Calculated properties

Within DFT-HSE06, PbHfV2O8 (P-3m1) is found to have a calculated E$_{gap}$ of 4.61 eV. Within DFT-r2SCAN, La$_3$RhZn (Fmmm) is found to have a net spin moment of 0.04 Bohr magnetons per atom. ZrFe5P3 (Pnma) was studied in DFT-r2SCAN, where its average Zr Bader charge equals 1.69 e, its average Fe Bader charge equals 0.28 e and its average P Bader charge equals -1.04 e. Rb$_2$PbThSe$_4$ (P2/m) was studied in r²SCAN+rVV10 shifted to the HSE06 gap, where its RI (λ = 589 nm, ⊥ ab plane) equals 2.45, its real part of the refractive index for E ∥ b at 589 nm equals 2.71 and its n (E ∥ a, λ = 589 nm) equals 2.77. CsNaPtH6 (P312) was studied in DFT-HSE06, where its calculated direct gap E$_g$^dir equals 5.27 eV, its calculated band-gap energy (incl. SOC) equals 4.86 eV and its calculated minimum direct band gap with spin-orbit coupling equals 5.06 eV. LaAgTe$_2$ (P$\bar{4}$2$_1$m) was studied in r²SCAN+rVV10, where its main component V$_{zz}$ of the EFG tensor at Te equals 19.0 ×10²¹ V/m² and its Te quadrupolar asymmetry parameter η$_Q$ equals 0.70. Within DFT-r2SCAN, the 121Sb Mössbauer spectrum of MnSb2O6Te (C2/c) is found to have a Sb IS vs. InSb of -5.58 mm/s, a Sb quadrupole interaction eQV_zz of 15.41 mm/s, a main component V$_{zz}$ of the EFG tensor at Sb of -35.1 ×10²¹ V/m² and a Sb quadrupolar asymmetry parameter η$_Q$ of 0.11. Within DFT-r2SCAN, Hf$_2$AuAl$_3$ (R$\bar{3}$m) is found to have an average Hf Bader charge of 1.10 e, an average Au Bader charge of -3.10 e and an average Al Bader charge of 0.30 e. LiTlUTe$_3$ (Cmcm) was studied in r²SCAN+rVV10, where its m$_h$* along a equals 1.4 m_e, its effective mass of holes in the c direction equals 2.2 m_e and its hole effective mass along [010] equals 2.4 m_e. Ca$_{11}$GaSb$_9$ (Iba2) was studied in r²SCAN+rVV10, where its average Ca Bader charge equals 1.39 e, its average Ga Bader charge equals 0.07 e and its average Sb Bader charge equals -1.71 e. Within DFT-r2SCAN, BaCu$_6$Al$_{12}$ (R$\bar{3}$m) is found to have an interband ε$_2$ at 0.5 eV of 70, an interband ε$_2$ at 0.75 eV of 69, an interband ε$_2$ at 1 eV of 67, an interband ε$_2$ at 1.25 eV of 52, an interband ε$_2$ at 1.5 eV of 45 and an interband ε$_2$ at 2 eV of 33. Within DFT-r2SCAN, Ca6Au5P (Cmmm) is found to have a N_3d(E$_F$) of Ca in states/(eV·Ca atom) of 0.44, a N_5d(E$_F$) of Au in states/(eV·Au atom) of 0.033 and a N_3p(E$_F$) of P in states/(eV·P atom) of 0.12.